Calculated properties

Formula  Case  Method  Remark  Result
pristine (0001) facet of β-phase Si3N4  surface N atom (bonded to 2 Si, and to C of the adsorbate; 0.3 Å below the adsorbate-free surface's top heavy atom; one of 3 alike) beside intact adsorbed pyridine, surface concentration Γ = 0.67 nm⁻²  PBEsol ΔSCF on r²SCAN+rVV10 geometries  its lab check passed, but had no case like this; the surface is metastable, as it has a lower form  N 1s binding energy (referenced to the vacuum level of the adsorbate-free surface, calibrated to one measured line) 403.08 eV; N 1s binding energy shift relative to the substrate peak 0.27 eV
dried amorphous SiO2, with strained, exposed Si and 1.4 free OH per nm²  N atom (bonded to 2 C and Si, and to Si of the surface) of intact adsorbed trimethyl(pyrrolidino)silane, coverage 0.69 per nm²  r²SCAN ΔSCF on r²SCAN+rVV10 geometries  its lab check passed, but had no case like this; one small patch, and a learned potential made the glass; the surface is metastable, as it has a lower form  N 1s binding energy (referenced to the vacuum level of the adsorbate-free surface, calibrated to one measured line) 405.90 eV